Calculated properties

According to r2SCAN+D4, AlSiSe$_3$ in P-31m has an E$_{form}$ of -0.72 eV per atom.

According to DFT-r2SCAN, Cu$_3$YCa in Cmcm has a volume per atom of 20.5 Å³ per atom.

At the DFT-HSE06 level, Ga2SiO4F2 in Pnma shows a net magnetization of 0.00 Bohr magnetons per atom.

According to r2SCAN+rVV10, InBi$_2$Se$_4$ in R-3m has a net magnetization of 0.00 Bohr magnetons per atom.

At the DFT-r2SCAN level, Y2In2Se in R-3m shows an intermediate-to-maximum principal plasma frequency ratio of 1, a solar absorptance α$_s$ (flat surface) of 41 %, a visible light transmittance of a film 10 nm thick of 38 %, a plasmonic quality factor −ε$_1$/ε$_2$ at 633 nm of 0.29, a R(633 nm) of 53 % and a reflectivity difference ΔR between polarisations at λ = 633 nm of 6 points.

According to DFT-r2SCAN, the Na$_2$Cs$_2$B$_{10}$O$_{17}$ (1 0 0) surface in C2/c has an IP of 5.74 eV.

According to DFT-r2SCAN, InMg$_2$CuSe$_4$ in I-42m has a calculated density of 4.43 g cm⁻³, a decomposition energy (negative if stable) of 20 meV atom⁻¹ and an E$_{coh}$ per atom of 3.47 eV per atom.

According to DFT-r2SCAN, FeMn$_3$ in Immm has a K$_0$ of 90 GPa.